Simulation summary

| Formula | System | Theory | Harmonic vibrational frequency [1/cm] | Harmonic freq. (deuterated, H → D) [1/cm] |
|---|---|---|---|---|
| H/Si(001)-(2×1) (fully covered apart from the reacting sites) | band of the umbrella of GeH3 bonded to Ge (one mode per cell) at the reacting site before the step GeH3* → GeH* + H2(g) (at the two atoms of one dimer (Ge-GeH3 and Ge-H)), 2.4 nm² cell | r²SCAN+rVV10 | 766 | 550 |